DFT results

Within r2SCAN, static, by perturbation theory, CsAlTiO4 (#33) is found to have a zero-frequency second-order non-linear optical coefficient d of the powder of 1.07 pm/V and a maximum static nonlinear optical coefficient d over all directions for parallel polarisations of 1.61 pm/V.